{"compound": "bcc Mo", "system": "migration of the Zr_Mo–v_Mo pair, path: the lowest for long-range travel", "method": "DFT (PBEsol)", "remark": "this method missed its lab check", "E_m(ΔV/V_0 = -1.5%, hydrostatic strain) [eV]": 1.383, "E_m(ΔV/V_0 = +1.5%, hydrostatic strain) [eV]": 1.387, "migration energy at -2% biaxial strain in the (110) plane for the most favorable orientation [eV]": 1.301, "migration energy at +2% biaxial strain in the (110) plane for the most favorable orientation [eV]": 1.343, "E_m under [100] uniaxial stress at -1% strain (most favourable orientation) [eV]": 1.369, "E_m under [100] uniaxial stress at +1% strain (most favourable orientation) [eV]": 1.375}
{"compound": "monoclinic HfO2", "space_group": "P21/c", "system": "S migration by the interstitial mechanism, path: the lowest for long-range travel within one plane, charge +2", "method": "DFT (r2SCAN)", "remark": "a rival form or path lies close; not checked against measurements", "E_m(ΔV/V_0 = -1.5%, hydrostatic strain) [eV]": 2.709, "E_m(ΔV/V_0 = +1.5%, hydrostatic strain) [eV]": 2.305, "diffusion barrier at -2% equibiaxial strain in the (001) plane [eV]": 2.165, "diffusion barrier at +2% equibiaxial strain in the (001) plane [eV]": 2.533, "diffusion barrier under uniaxial [100] loading, strain -1% [eV]": 2.561, "diffusion barrier under uniaxial [100] loading, strain +1% [eV]": 2.437}
{"compound": "InGaZnO4", "space_group": "P2/m", "system": "Mg migration by the interstitial mechanism, with its cations ordered, path: the lowest for long-range travel along one line, charge +2", "method": "DFT (r2SCAN)", "remark": "not checked against measurements", "E_m(ΔV/V_0 = -1.5%, hydrostatic strain) [eV]": 0.973, "E_m(ΔV/V_0 = +1.5%, hydrostatic strain) [eV]": 1.009, "diffusion barrier at -2% equibiaxial strain in the (001) plane [eV]": 1.110, "diffusion barrier at +2% equibiaxial strain in the (001) plane [eV]": 0.865, "diffusion barrier under uniaxial [100] loading, strain -1% [eV]": 1.047, "diffusion barrier under uniaxial [100] loading, strain +1% [eV]": 0.943}
{"compound": "MgO", "space_group": "Fm-3m", "system": "interstitial chlorine (Clᵢ) diffusion, path: the lowest for long-range travel, charge +1", "method": "DFT (r2SCAN)", "remark": "a rival form or path lies close; not checked against measurements", "E_m(ΔV/V_0 = -1.5%, hydrostatic strain) [eV]": 2.071, "E_m(ΔV/V_0 = +1.5%, hydrostatic strain) [eV]": 2.094, "migration energy at -2% biaxial strain in the (001) plane for the most favorable orientation [eV]": 1.802, "migration energy at +2% biaxial strain in the (001) plane for the most favorable orientation [eV]": 1.826, "E_m under [110] uniaxial stress at -1% strain (most favourable orientation) [eV]": 2.090, "E_m under [110] uniaxial stress at +1% strain (most favourable orientation) [eV]": 1.999}
{"compound": "sapphire (Al₂O₃)", "system": "interstitial sodium (Naᵢ) diffusion, path: the lowest for long-range travel within one plane, charge +1", "method": "DFT (r2SCAN)", "remark": "not checked against measurements", "E_m(ΔV/V_0 = -1.5%, hydrostatic strain) [eV]": 2.808, "E_m(ΔV/V_0 = +1.5%, hydrostatic strain) [eV]": 2.539, "diffusion barrier at -2% equibiaxial strain in the (001) plane [eV]": 2.756, "diffusion barrier at +2% equibiaxial strain in the (001) plane [eV]": 2.554, "E_m under [100] uniaxial stress at -1% strain (most favourable orientation) [eV]": 2.660, "E_m under [100] uniaxial stress at +1% strain (most favourable orientation) [eV]": 2.613}
{"compound": "bixbyite In₂O₃", "system": "interstitial carbon (Cᵢ) diffusion, path: the lowest for long-range travel, charge +4", "method": "DFT (r2SCAN)", "remark": "a rival form or path lies close; not checked against measurements", "E_m(ΔV/V_0 = -1.5%, hydrostatic strain) [eV]": 1.743, "E_m(ΔV/V_0 = +1.5%, hydrostatic strain) [eV]": 1.781, "migration energy at -2% biaxial strain in the (001) plane for the most favorable orientation [eV]": 1.628, "migration energy at +2% biaxial strain in the (001) plane for the most favorable orientation [eV]": 1.625, "E_m under [110] uniaxial stress at -1% strain (most favourable orientation) [eV]": 1.710, "E_m under [110] uniaxial stress at +1% strain (most favourable orientation) [eV]": 1.750}
{"compound": "4H-SiC", "space_group": "P6₃mc", "system": "interstitial lithium (Liᵢ) diffusion, path: the lowest for long-range travel within one plane, charge +1", "method": "DFT (r2SCAN)", "remark": "a rival form or path lies close; not checked against measurements", "E_m(ΔV/V_0 = -1.5%, hydrostatic strain) [eV]": 2.047, "E_m(ΔV/V_0 = +1.5%, hydrostatic strain) [eV]": 1.979, "diffusion barrier at -2% equibiaxial strain in the (001) plane [eV]": 2.045, "diffusion barrier at +2% equibiaxial strain in the (001) plane [eV]": 1.974, "E_m under [100] uniaxial stress at -1% strain (most favourable orientation) [eV]": 1.998, "E_m under [100] uniaxial stress at +1% strain (most favourable orientation) [eV]": 1.967}
{"compound": "cubic Y₂O₃", "system": "interstitial magnesium (Mgᵢ) diffusion, path: the lowest for long-range travel, charge +2", "method": "DFT (r2SCAN)", "remark": "a rival form or path lies close; not checked against measurements", "E_m(ΔV/V_0 = -1.5%, hydrostatic strain) [eV]": 1.095, "E_m(ΔV/V_0 = +1.5%, hydrostatic strain) [eV]": 1.103, "migration energy at -2% biaxial strain in the (001) plane for the most favorable orientation [eV]": 1.038, "migration energy at +2% biaxial strain in the (001) plane for the most favorable orientation [eV]": 1.029, "E_m under [110] uniaxial stress at -1% strain (most favourable orientation) [eV]": 1.047, "E_m under [110] uniaxial stress at +1% strain (most favourable orientation) [eV]": 1.063}
{"compound": "wurtzite ZnO", "system": "interstitial hafnium (Hfᵢ) diffusion, path: the lowest for long-range travel within one plane, charge +4", "method": "DFT (r2SCAN)", "remark": "not checked against measurements", "E_m(ΔV/V_0 = -1.5%, hydrostatic strain) [eV]": 1.938, "E_m(ΔV/V_0 = +1.5%, hydrostatic strain) [eV]": 1.956, "diffusion barrier at +2% equibiaxial strain in the (001) plane [eV]": 2.113, "E_m under [100] uniaxial stress at -1% strain (most favourable orientation) [eV]": 1.927, "E_m under [100] uniaxial stress at +1% strain (most favourable orientation) [eV]": 1.966}
{"compound": "α-Ti", "space_group": "P6₃/mmc", "system": "migration of the Sn_Ti–v_Ti pair, path: the lowest for long-range travel within one plane", "method": "DFT (PBEsol)", "remark": "a rival form or path lies close; this method missed its lab check", "E_m(ΔV/V_0 = -1.5%, hydrostatic strain) [eV]": 0.489, "E_m(ΔV/V_0 = +1.5%, hydrostatic strain) [eV]": 0.531, "diffusion barrier at -2% equibiaxial strain in the (001) plane [eV]": 0.460, "diffusion barrier at +2% equibiaxial strain in the (001) plane [eV]": 0.506, "E_m under [100] uniaxial stress at -1% strain (most favourable orientation) [eV]": 0.447, "E_m under [100] uniaxial stress at +1% strain (most favourable orientation) [eV]": 0.481}
{"compound": "MnP-type NiSi", "space_group": "Pnma", "system": "migration of the Zr_Ni–v_Ni pair, path: the lowest for long-range travel along one line", "method": "DFT (PBEsol)", "remark": "a rival form or path lies close; not checked against measurements", "E_m(ΔV/V_0 = -1.5%, hydrostatic strain) [eV]": 2.327, "E_m(ΔV/V_0 = +1.5%, hydrostatic strain) [eV]": 2.092, "diffusion barrier at -2% equibiaxial strain in the (001) plane [eV]": 2.602, "diffusion barrier at +2% equibiaxial strain in the (001) plane [eV]": 1.840, "diffusion barrier under uniaxial [100] loading, strain -1% [eV]": 2.394, "diffusion barrier under uniaxial [100] loading, strain +1% [eV]": 2.055}
{"compound": "beta-Ga₂O₃", "space_group": "C2/m", "system": "interstitial carbon (Cᵢ) diffusion, path: the lowest for long-range travel along one line, charge 0", "method": "DFT (r2SCAN)", "remark": "not checked against measurements", "E_m(ΔV/V_0 = -1.5%, hydrostatic strain) [eV]": 1.872, "E_m(ΔV/V_0 = +1.5%, hydrostatic strain) [eV]": 1.794, "diffusion barrier at -2% equibiaxial strain in the (001) plane [eV]": 1.781, "diffusion barrier at +2% equibiaxial strain in the (001) plane [eV]": 1.812, "diffusion barrier under uniaxial [100] loading, strain -1% [eV]": 1.771, "diffusion barrier under uniaxial [100] loading, strain +1% [eV]": 1.894}
{"compound": "hexagonal La₂O₃", "system": "interstitial silicon (Siᵢ) diffusion, path: the lowest for long-range travel within one plane, charge 0", "method": "DFT (r2SCAN)", "remark": "a rival form or path lies close; not checked against measurements", "E_m(ΔV/V_0 = -1.5%, hydrostatic strain) [eV]": 1.080, "E_m(ΔV/V_0 = +1.5%, hydrostatic strain) [eV]": 1.023, "diffusion barrier at -2% equibiaxial strain in the (001) plane [eV]": 0.910, "diffusion barrier at +2% equibiaxial strain in the (001) plane [eV]": 1.068, "E_m under [100] uniaxial stress at -1% strain (most favourable orientation) [eV]": 1.005, "E_m under [100] uniaxial stress at +1% strain (most favourable orientation) [eV]": 1.036}
{"compound": "fcc Ni", "system": "interstitial fluorine (Fᵢ) diffusion, path: the lowest for long-range travel", "method": "RPBE", "remark": "a loosely converged saddle; this method missed its lab check", "E_m(ΔV/V_0 = -1.5%, hydrostatic strain) [eV]": 0.491, "E_m(ΔV/V_0 = +1.5%, hydrostatic strain) [eV]": 0.509, "migration energy at -2% biaxial strain in the (111) plane for the most favorable orientation [eV]": 0.438, "E_m under [100] uniaxial stress at -1% strain (most favourable orientation) [eV]": 0.499, "E_m under [100] uniaxial stress at +1% strain (most favourable orientation) [eV]": 0.503}
{"compound": "W", "space_group": "Im-3m", "system": "migration of the Cu_W–v_W pair, path: the lowest for long-range travel", "method": "DFT (PBEsol)", "remark": "this method missed its lab check", "E_m(ΔV/V_0 = -1.5%, hydrostatic strain) [eV]": 1.762, "E_m(ΔV/V_0 = +1.5%, hydrostatic strain) [eV]": 1.759, "migration energy at -2% biaxial strain in the (110) plane for the most favorable orientation [eV]": 1.663, "migration energy at +2% biaxial strain in the (110) plane for the most favorable orientation [eV]": 1.666, "E_m under [100] uniaxial stress at -1% strain (most favourable orientation) [eV]": 1.749, "E_m under [100] uniaxial stress at +1% strain (most favourable orientation) [eV]": 1.746}
{"compound": "α-quartz SiO₂", "space_group": "P3₂21", "system": "interstitial zirconium (Zrᵢ) diffusion, path: the lowest for long-range travel along one line, charge +2", "method": "DFT (r2SCAN)", "remark": "a rival form or path lies close; the supercell may bias an open shell's anisotropy; not checked against measurements", "E_m(ΔV/V_0 = -1.5%, hydrostatic strain) [eV]": 0.448, "E_m(ΔV/V_0 = +1.5%, hydrostatic strain) [eV]": 0.393, "diffusion barrier at +2% equibiaxial strain in the (001) plane [eV]": 0.333, "E_m under [100] uniaxial stress at -1% strain (most favourable orientation) [eV]": 0.475, "E_m under [100] uniaxial stress at +1% strain (most favourable orientation) [eV]": 0.399}
{"compound": "wurtzite GaN", "space_group": "P63mc", "system": "Sc migration by the vacancy mechanism, path: the lowest for long-range travel within one plane, on Ga's site, paired with a vacancy of Ga, charge -3", "method": "DFT (r2SCAN)", "remark": "a rival form or path lies close; not checked against measurements", "E_m(ΔV/V_0 = -1.5%, hydrostatic strain) [eV]": 2.218, "E_m(ΔV/V_0 = +1.5%, hydrostatic strain) [eV]": 2.292, "diffusion barrier at -2% equibiaxial strain in the (001) plane [eV]": 2.036, "diffusion barrier at +2% equibiaxial strain in the (001) plane [eV]": 2.450, "E_m under [100] uniaxial stress at -1% strain (most favourable orientation) [eV]": 2.119, "E_m under [100] uniaxial stress at +1% strain (most favourable orientation) [eV]": 2.236}
{"compound": "fluorite-type CoSi₂", "space_group": "Fm-3m", "system": "migration of the B_Si–v_Si pair, path: the lowest for long-range travel", "method": "DFT (PBEsol)", "remark": "a rival form or path lies close; not checked against measurements", "E_m(ΔV/V_0 = -1.5%, hydrostatic strain) [eV]": 1.304, "E_m(ΔV/V_0 = +1.5%, hydrostatic strain) [eV]": 1.228, "migration energy at -2% biaxial strain in the (001) plane for the most favorable orientation [eV]": 1.216, "migration energy at +2% biaxial strain in the (001) plane for the most favorable orientation [eV]": 1.164, "E_m under [100] uniaxial stress at -1% strain (most favourable orientation) [eV]": 1.259, "E_m under [100] uniaxial stress at +1% strain (most favourable orientation) [eV]": 1.248}
{"compound": "wurtzite AlN", "system": "migration of the C_N–v_N pair, path: the lowest for long-range travel within one plane, charge 0", "method": "DFT (r2SCAN)", "remark": "a rival form or path lies close; a doubtful electronic state; not checked against measurements", "E_m(ΔV/V_0 = -1.5%, hydrostatic strain) [eV]": 5.081, "E_m(ΔV/V_0 = +1.5%, hydrostatic strain) [eV]": 4.886, "diffusion barrier at -2% equibiaxial strain in the (001) plane [eV]": 4.997, "diffusion barrier at +2% equibiaxial strain in the (001) plane [eV]": 4.858, "E_m under [100] uniaxial stress at -1% strain (most favourable orientation) [eV]": 4.965, "E_m under [100] uniaxial stress at +1% strain (most favourable orientation) [eV]": 4.949}
{"compound": "monoclinic ZrO2", "space_group": "P21/c", "system": "In migration by the interstitial mechanism, path: the lowest for long-range travel within one plane, charge +1", "method": "DFT (r2SCAN)", "remark": "a rival form or path lies close; not checked against measurements", "E_m(ΔV/V_0 = -1.5%, hydrostatic strain) [eV]": 2.182, "E_m(ΔV/V_0 = +1.5%, hydrostatic strain) [eV]": 2.031, "diffusion barrier at -2% equibiaxial strain in the (001) plane [eV]": 1.925, "diffusion barrier at +2% equibiaxial strain in the (001) plane [eV]": 2.181, "diffusion barrier under uniaxial [100] loading, strain -1% [eV]": 2.054, "diffusion barrier under uniaxial [100] loading, strain +1% [eV]": 2.146}
{"compound": "HfSiO4", "space_group": "I41/amd", "system": "Mg migration by the interstitial mechanism, path: the lowest for long-range travel along one line, charge +2", "method": "DFT (r2SCAN)", "remark": "not checked against measurements", "E_m(ΔV/V_0 = -1.5%, hydrostatic strain) [eV]": 0.366, "E_m(ΔV/V_0 = +1.5%, hydrostatic strain) [eV]": 0.306, "diffusion barrier at -2% equibiaxial strain in the (001) plane [eV]": 0.453, "diffusion barrier at +2% equibiaxial strain in the (001) plane [eV]": 0.229, "E_m under [100] uniaxial stress at -1% strain (most favourable orientation) [eV]": 0.409, "E_m under [100] uniaxial stress at +1% strain (most favourable orientation) [eV]": 0.353}
{"compound": "hcp Co", "space_group": "P63/mmc", "system": "Si migration by the vacancy mechanism, path: the lowest for long-range travel within one plane, on Co's site, paired with a vacancy of Co", "method": "RPBE", "remark": "a rival form or path lies close; this method missed its lab check", "E_m(ΔV/V_0 = -1.5%, hydrostatic strain) [eV]": 0.707, "E_m(ΔV/V_0 = +1.5%, hydrostatic strain) [eV]": 0.653, "diffusion barrier at -2% equibiaxial strain in the (001) plane [eV]": 0.760, "diffusion barrier at +2% equibiaxial strain in the (001) plane [eV]": 0.600, "E_m under [100] uniaxial stress at -1% strain (most favourable orientation) [eV]": 0.659, "E_m under [100] uniaxial stress at +1% strain (most favourable orientation) [eV]": 0.654}
{"compound": "diamond cubic Si", "space_group": "Fd-3m", "system": "Ar migration by the interstitial mechanism, path: the lowest for long-range travel, charge 0", "method": "DFT (r2SCAN)", "remark": "a rival form or path lies close; this method missed its lab check", "E_m(ΔV/V_0 = -1.5%, hydrostatic strain) [eV]": 1.183, "E_m(ΔV/V_0 = +1.5%, hydrostatic strain) [eV]": 1.190, "migration energy at -2% biaxial strain in the (001) plane for the most favorable orientation [eV]": 1.170, "migration energy at +2% biaxial strain in the (001) plane for the most favorable orientation [eV]": 1.182, "E_m under [110] uniaxial stress at -1% strain (most favourable orientation) [eV]": 1.109, "E_m under [110] uniaxial stress at +1% strain (most favourable orientation) [eV]": 1.111}
{"compound": "Nb", "space_group": "Im-3m", "system": "B migration by the interstitial mechanism, path: the lowest for long-range travel", "method": "DFT (PBEsol)", "remark": "this method makes the host too soft in shear; an unconfirmed saddle; this method missed its lab check", "E_m(ΔV/V_0 = -1.5%, hydrostatic strain) [eV]": 0.913, "E_m(ΔV/V_0 = +1.5%, hydrostatic strain) [eV]": 0.902, "migration energy at -2% biaxial strain in the (110) plane for the most favorable orientation [eV]": 0.786, "migration energy at +2% biaxial strain in the (110) plane for the most favorable orientation [eV]": 0.937, "E_m under [100] uniaxial stress at -1% strain (most favourable orientation) [eV]": 0.839, "E_m under [100] uniaxial stress at +1% strain (most favourable orientation) [eV]": 0.925}
{"compound": "rutile SnO₂", "system": "interstitial arsenic (Asᵢ) diffusion, path: the lowest for long-range travel, charge +3", "method": "DFT (r2SCAN)", "remark": "depends on the cell's size; a rival form or path lies close; not checked against measurements", "E_m(ΔV/V_0 = -1.5%, hydrostatic strain) [eV]": 1.612, "E_m(ΔV/V_0 = +1.5%, hydrostatic strain) [eV]": 1.655, "diffusion barrier at -2% equibiaxial strain in the (001) plane [eV]": 1.128, "diffusion barrier at +2% equibiaxial strain in the (001) plane [eV]": 2.124, "E_m under [100] uniaxial stress at -1% strain (most favourable orientation) [eV]": 1.647, "E_m under [100] uniaxial stress at +1% strain (most favourable orientation) [eV]": 1.742}
{"compound": "CuAu-I ordered InGaAs2", "space_group": "P-4m2", "system": "Al migration by the interstitial mechanism, an ordered alloy, path: the lowest for long-range travel within one plane, charge +3", "method": "DFT (r2SCAN)", "remark": "not checked against measurements", "E_m(ΔV/V_0 = -1.5%, hydrostatic strain) [eV]": 1.146, "E_m(ΔV/V_0 = +1.5%, hydrostatic strain) [eV]": 1.228, "diffusion barrier at -2% equibiaxial strain in the (001) plane [eV]": 1.095, "diffusion barrier at +2% equibiaxial strain in the (001) plane [eV]": 1.241, "diffusion barrier for the most favourable orientation under uniaxial loading along [100] of the tetragonal unit cell, strain -1% [eV]": 1.164, "diffusion barrier for the most favourable orientation under uniaxial loading along [100] of the tetragonal unit cell, strain +1% [eV]": 1.200}
{"compound": "fcc Cu", "system": "migration of the Mo_Cu–v_Cu pair, path: the lowest for long-range travel", "method": "DFT (PBEsol)", "remark": "a rival form or path lies close; this method missed its lab check", "E_m(ΔV/V_0 = -1.5%, hydrostatic strain) [eV]": 0.917, "E_m(ΔV/V_0 = +1.5%, hydrostatic strain) [eV]": 0.943, "migration energy at -2% biaxial strain in the (111) plane for the most favorable orientation [eV]": 0.824, "migration energy at +2% biaxial strain in the (111) plane for the most favorable orientation [eV]": 0.862, "E_m under [100] uniaxial stress at -1% strain (most favourable orientation) [eV]": 0.889, "E_m under [100] uniaxial stress at +1% strain (most favourable orientation) [eV]": 0.858}
{"compound": "zincblende SiGe", "system": "interstitial hafnium (Hfᵢ) diffusion, an ordered alloy, path: the lowest for long-range travel, charge +1", "method": "DFT (r2SCAN)", "remark": "a change of spin could lower the barrier; a rival form or path lies close; not checked against measurements", "E_m(ΔV/V_0 = -1.5%, hydrostatic strain) [eV]": 2.234, "E_m(ΔV/V_0 = +1.5%, hydrostatic strain) [eV]": 2.047, "migration energy at -2% biaxial strain in the (001) plane for the most favorable orientation [eV]": 2.229, "migration energy at +2% biaxial strain in the (001) plane for the most favorable orientation [eV]": 1.908, "E_m under [110] uniaxial stress at -1% strain (most favourable orientation) [eV]": 2.145, "E_m under [110] uniaxial stress at +1% strain (most favourable orientation) [eV]": 2.072}
{"compound": "diamond (C)", "system": "interstitial silver (Agᵢ) diffusion, path: the lowest for long-range travel, charge 0", "method": "DFT (r2SCAN)", "remark": "a change of spin could lower the barrier; a rival form or path lies close; this method missed its lab check", "E_m(ΔV/V_0 = -1.5%, hydrostatic strain) [eV]": 6.219, "E_m(ΔV/V_0 = +1.5%, hydrostatic strain) [eV]": 6.175, "migration energy at -2% biaxial strain in the (001) plane for the most favorable orientation [eV]": 6.635, "migration energy at +2% biaxial strain in the (001) plane for the most favorable orientation [eV]": 6.317, "E_m under [110] uniaxial stress at -1% strain (most favourable orientation) [eV]": 6.088, "E_m under [110] uniaxial stress at +1% strain (most favourable orientation) [eV]": 6.256}
{"compound": "Al", "space_group": "Fm-3m", "system": "W migration by the vacancy mechanism, path: the lowest for long-range travel, on Al's site, paired with a vacancy of Al", "method": "DFT (PBEsol)", "remark": "this method missed its lab check", "E_m(ΔV/V_0 = -1.5%, hydrostatic strain) [eV]": 2.563, "E_m(ΔV/V_0 = +1.5%, hydrostatic strain) [eV]": 2.514, "migration energy at -2% biaxial strain in the (111) plane for the most favorable orientation [eV]": 2.493, "migration energy at +2% biaxial strain in the (111) plane for the most favorable orientation [eV]": 2.431, "E_m under [100] uniaxial stress at -1% strain (most favourable orientation) [eV]": 2.514, "E_m under [100] uniaxial stress at +1% strain (most favourable orientation) [eV]": 2.459}
{"compound": "hcp Ru", "space_group": "P6₃/mmc", "system": "migration of the Zn_Ru–v_Ru pair, path: the lowest for long-range travel", "method": "DFT (PBEsol)", "remark": "a rival form or path lies close; this method missed its lab check", "E_m(ΔV/V_0 = -1.5%, hydrostatic strain) [eV]": 2.265, "E_m(ΔV/V_0 = +1.5%, hydrostatic strain) [eV]": 2.152, "diffusion barrier at -2% equibiaxial strain in the (001) plane [eV]": 2.336, "diffusion barrier at +2% equibiaxial strain in the (001) plane [eV]": 2.022, "E_m under [100] uniaxial stress at -1% strain (most favourable orientation) [eV]": 2.180, "E_m under [100] uniaxial stress at +1% strain (most favourable orientation) [eV]": 2.143}
{"compound": "wurtzite BeO", "system": "migration of the C_O–v_O pair, path: the lowest for long-range travel within one plane, charge 0", "method": "DFT (r2SCAN)", "remark": "a rival form or path lies close; not checked against measurements", "E_m(ΔV/V_0 = -1.5%, hydrostatic strain) [eV]": 3.150, "E_m(ΔV/V_0 = +1.5%, hydrostatic strain) [eV]": 2.978, "diffusion barrier at -2% equibiaxial strain in the (001) plane [eV]": 3.263, "diffusion barrier at +2% equibiaxial strain in the (001) plane [eV]": 2.816, "E_m under [100] uniaxial stress at -1% strain (most favourable orientation) [eV]": 3.072, "E_m under [100] uniaxial stress at +1% strain (most favourable orientation) [eV]": 2.996}